Formula & System & Method & Remark & Binding energy of the occupied level numbered 25 from the HOMO, degenerate sets counted once [eV] & Binding energy of the occupied level numbered 26 from the HOMO, degenerate sets counted once [eV] & Binding energy of the occupied level numbered 27 from the HOMO, degenerate sets counted once [eV] & Binding energy of the occupied level numbered 28 from the HOMO, degenerate sets counted once [eV] & Binding energy of the occupied level numbered 29 from the HOMO, degenerate sets counted once [eV] & Binding energy of the occupied level numbered 30 from the HOMO, degenerate sets counted once [eV] \\
\hline
gaseous Ru(CO)3(tBu-dad) & name: tricarbonyl(1,4-di-tert-butyl-1,4-diazabutadiene)ruthenium & G0W0@ωB97X-D3(BJ)//ωB97X-D3(BJ) & not checked against measurements & 18.2 & 18.4 & 18.6 & 19.1 & 21.7 & 22.5 \\